## Sc2GeSe (#166), in the Sc2GeS lattice
HSE06 results
density of states N(E) averaged over approximately EF ± 0.2 eV: 0.142 states/eV per atom

## ordered In0.5Ga0.5Te (#8)
LDA results
formation energy: -0.2 eV/atom

## Ca2AgIn (#225)
PBEsol results
ρ(300 K): 18 μΩ-cm

## LaYInZn (#216)
PBEsol+SOC results
density of states N(E) averaged over approximately EF ± 0.2 eV: 0.919 states/eV per atom
Fermi-surface average of vF: 2.492 10⁵ m/s
GH: 27.88 GPa
Hill Young's modulus EH: 72.29 GPa
elastic modulus C11: 78.95 GPa
elastic modulus C12: 49.37 GPa